Simulation summary

compound  symmetry  method  hyperbolic bandwidth [eV]  mean imaginary part of the interband dielectric function from 800 to 2500 nm
rhombohedral Mg2Pd4InSb  R-3m  r2SCAN  0.00  22
orthorhombic ZrCuAl  Imma  r2SCAN  0.00  40
tetragonal La2Pd4CuAl3  P-4m2  r2SCAN  0.00  37
LuPt2Be  Cmcm  r2SCAN  0.00  35
tetragonal NdNi9Si2  I41/amd  r2SCAN  0.00  59
orthorhombic AuSn4Sb  Cmcm  r2SCAN  0.00  81
tetragonal HfTi2Ta  P4/mmm  r2SCAN  0.00  44
orthorhombic Y2AuGa3  Fmmm  r2SCAN  0.00  25
orthorhombic EuAg2  Imma  r2SCAN  0.00  34
orthorhombic Sc3Mg2Ru  Cmmm  r2SCAN  0.00  37
MnAuZn4  P6/mmm  r2SCAN  0.00  43
hexagonal La2ScMg6  P6/mmm  r2SCAN  0.00  47
hexagonal Pt2InSn2  P63/mmc  r2SCAN  0.00  33
orthorhombic copper ditelluride (CuTe2)  Pnnm  r2SCAN+rVV10  0.00  19
tetragonal RuInSn  P4/nmm  r2SCAN  0.00  5.8
Y2Ni3CuAl4  P-4m2  r2SCAN  0.00  32